Computed values

We ran r2SCAN+rVV10 on rhombohedral ordered KI0.5Cl0.5 [R-3m, #166] and found that its hull distance is 18 meV/atom, its cohesive energy per atom is 3.13 eV atom⁻¹, its ρ_calc is 2.76 g cm⁻³ and its E_form (SOC) is -1.965 eV atom⁻¹.